First-principles data

## XeC2O4F2 (space group #12), at 1.5 gigapascals
r2SCAN+D3(BJ) results
electron effective mass: 1.95 electron masses

## TaFe4Au (space group #216)
HSE06 results
remark: doubtful
formation energy: -0.01 eV per atom